Computed values

* VIr4Ga3 (C2/m): OFR2 density of electronic states g(E) within roughly 0.4 eV on either side of the Fermi level 0.427 states/eV per atom, spin polarisation near the Fermi level 30.15 %, maximum spin magnetic moment on a single atom 0.257 μ_B
* Y2MnGa3 (P63/mmc), (10-10) surface, 4.8 Å film: DFT (r2SCAN) vacuum work function 3.1 eV